PbTiN2 (space group P4/nmm), -1.2% biaxial strain in the (100) plane by GGA-PBEsol => volume 14 Å³ per atom
Zr3Ge3N8 (space group No. 44), -1% uniaxial strain parallel to [001] by MACE-MPA-0 (machine-learned potential) => volume 12 Å³ per atom
Co2ZrSi6 (space group P-3m1) by PET-OMat-S (machine-learned potential) => volume 15 Å³ per atom
Ge2Sb4SeTe7 (space group Cm) by rVV10 => volume 32 Å³ per atom